Simulation summary

We ran r2SCAN+rVV10 on zincite (zinc oxide) and found that its D_calc is 5.77 g/cm3 and its energy of cohesion is 3.93 eV atom⁻¹. As measured, it has a density of 5.67 g/cm³ (wurtzite, 300 K) and a cohesive energy of 174 kcal/mol.